DFT (PBEsol) predicts that Pb$_3$ZrTi$_2$O$_9$ (Cmmm) (at 2.5 GPa) has a theoretical band gap of 2.02 eV.

r2SCAN meta-GGA predicts that GeHfO$_4$ (P-3m1) (P3m1 order with 38% unlike pairs) has a D$_{calc}$ of 3.485 g/cc, a ⟨d$_{NN}$⟩ of 1.799 Å, a lattice parameter a of 5.907 Å and a cell parameter along the c axis of 19.88 Å.

DFT (PBE) gives TiSiO$_4$ (F-43m) (+1.5% biaxial strain in the (001) plane) a total energy per atom referenced to zero strain of 2.364 meV per atom and an average in-plane stress (tensile positive) of 1.267 GPa.

DFT (PBEsol) predicts that In$_2$O$_3$ (Pbcn) has a theoretical smallest direct gap of 0.892 eV. In experiments on In2O3 (cubic, Ia-3), the band gap is 2.8 eV.

WC gives ordered Sn$_{0.5}$Si$_{0.5}$O$_2$ (I4$_1$md) a theoretical band gap of 2.36 eV.

DFT (PBEsol) gives V$_6$PbGe (P-6m2) a V/N of 14.5 Å³ per atom.

GFN1-xTB (tight binding) gives InAl3P2As2 (Pm) (+2.4% biaxial strain in the (001) plane, other dimensions held) a total energy per atom referenced to zero strain of 11.54 meV per atom and an average in-plane stress (tensile positive) of 3.220 GPa.

DFT (PBE) gives GaAl2N3 (Cm) (-1% biaxial strain in the (001) plane) an average electron effective mass of 0.26 m₀.

r2SCAN meta-GGA predicts that Cu2CdGeO4 (P-3m1) has a theoretical band gap of 0.00 eV.

PET-OMAD-S+D3(BJ) (machine-learned potential) gives ordered AlTe$_{0.25}$Se$_{0.25}$S$_{0.5}$ (P3m1) (at 3 GPa) (remark: without LO-TO splitting) a highest Γ-point phonon frequency of 491 cm⁻¹.

DFT-LDA predicts that YTiO$_3$ (Pm-3m) (on the lattice of YAlO3) has a DOS within ~0.2 eV of E$_F$ of 0.300 states/eV per atom.

r2SCAN meta-GGA gives BeZnSTe (Cm) (+0.8% biaxial strain in the (001) plane) a total energy per atom referenced to zero strain of 0.902 meV per atom and an average in-plane stress (tensile positive) of 0.943 GPa.

PET-OMAD-S (machine-learned potential) predicts that willemite-II Si$_3$N$_4$ (+2% biaxial strain in the (001) plane) has a total energy per atom referenced to zero strain of 8.520 meV per atom and an average in-plane stress (tensile positive) of 6.937 GPa.

rev-vdW-DF2 predicts that ScHO$_2$ (Cmc2$_1$) (remark: doubtful) has an average electron effective mass of 1.73 m₀.

PET-OMAD-S (machine-learned potential) predicts that ordered Mg$_{0.5}$Cd$_{0.5}$HfO$_3$ (R3) has a V/N of 12.1 Å³ per atom.

DFT (PBEsol) predicts that LaScSi$_2$O$_7$ (C2) (remark: doubtful) has a hole conductivity effective mass (directional harmonic mean) of 2.027 m₀.